Simulation summary

With hybrid DFT (HSE06), we obtain for a 2D form of WSeTe (remark: doubtful) a CBM depth below vacuum of 3.7 eV.
With DFT-PBEsol, we obtain for a sheet of WMoS4 (+1.5% biaxial strain in its plane) a CBM depth below vacuum of 4.3 eV.
With SCAN, we obtain for a 2D form of SnGeSe$_{4}$ (in-plane ε$_{xx}$ = ε$_{yy}$ = +1.2%) a CBM depth below vacuum of 5.6 eV.
Calculations on a 2D form of PtTe$_{2}$ (platinum ditelluride) with optB88-vdW yield a CBM depth below vacuum of 4.1 eV.